Simulation summary

| Crystal | Functional | Remark | Result |
|---|---|---|---|
| Pm-3m PbTiO3(110) on R3m BaTiO3(11-20) | r²SCAN+rVV10 | - | ideal work of separation 2.73 J m⁻²; shortest interfacial contact distance 2.10 angstrom; interface dipole -0.236 eV |
| film of hexagonal TaB2(10-12) on cubic CdSe(110), coincidence cell 3 | r²SCAN+rVV10 with HSE06 band edges | this method failed a lab check: a barrier's change between two metals on one substrate | electron Schottky barrier -0.228 eV; hole Schottky barrier 1.62 eV |